Simulation summary

Compound & Case & Theory & Remark & Result \\
\hline
(Al, H) co-doped rutile TiO2 (1 Ti-site Al and 1 interstitial H in 8 f.u.) & film orientation: (101), in-plane lattice: clamped to RuO2, space group: P1, configuration: lowest in energy found, axes: ideal rutile cell & DFT (PBEsol) & not checked against measurements; for one orientation of the dopants; undoped rutile TiO2 comes out much too soft; includes local shifts around the defects & average Ti polar off-centering along a 0.003 Å; avg. Ti polar shift ∥ b 0.030 Å; c component of the average Ti polar displacement 0.048 Å; P_ion (formal charges) 9.3 μC/cm2 \\
bare Ir(111) surface & O atom (in C4O4W; bonded to C; O-C 1.18 Å) of reacted W(CO)6 (split into C4O4W (on Ir) and 2 × CO (on Ir)), surface coverage 0.98 nm⁻² & RPBE ΔSCF on r2SCAN+rVV10 geometries & its lab check passed, but had no case like this; other products may be lower & Fermi-referenced O 1s XPS binding energy calibrated to a single measured peak 530.74 eV \\